Computed values

F on O's site next to N on O's site in monoclinic HfO2 (P21/c) (charge +1, spin 1/2, on the O site with 3 Hf at a mean 2.08 Å and the O site with 3 Hf at a mean 2.08 Å, about C1 symmetry, nucleus: Hf with 6 O at 2.03 to 2.24 Å and 1 N at 2.18 Å, 2.18 Å from the atom with the most spin) was studied in HSE (remark: this charge is never the stable one; the isotropic part lacks core polarization), where its ¹⁷⁷Hf A-tensor eigenvalue of smallest magnitude equals -18.6 MHz, its principal component of A(¹⁷⁷Hf) with the second-largest magnitude equals -18.9 MHz and its largest-magnitude principal value of the ¹⁷⁷Hf hyperfine tensor equals -20.4 MHz.